V_O near the a-HfO₂/a-InGa₃Zn₂O₈ interface (2.6 Å deep in the a-InGa₃Zn₂O₈ layer measured from interface 2, bonded to 1 Ga, 1 In and 1 Zn) was studied in HSE06 hybrid DFT (remark: one site in one model; a metastable level; the glass itself may hold the carrier; this method missed its lab check), where its transition level above valence band of amorphous InGa3Zn2O8 (+1/0) equals 2.38 eV, its transition level below conduction band of amorphous InGa3Zn2O8 (+1/0) equals 0.48 eV, its transition level above valence band of amorphous HfO2 (+1/0) equals 2.24 eV and its transition level below conduction band of amorphous HfO2 (+1/0) equals 3.32 eV.
Within HSE06 hybrid DFT, substitutional W on an Ga site with added H near the amorphous Al₂O₃/amorphous InGa₃Zn₂O₈ interface (a-InGa₃Zn₂O₈ side of interface 1, d = 0.6 Å) (remark: one site in one model; a metastable level; the glass itself may hold the carrier; the passivant doesn't stay bonded at the defect; this method missed its lab check) is found to have a transition level above valence band of amorphous InGa3Zn2O8 (+3/+2) of 2.71 eV.